DFT results

Compound & Symmetry & Theory & Formation energy [eV atom⁻¹] \\
\hline
Eu2ZnGe2OS6 & #113 & revPBE & -1.18 \\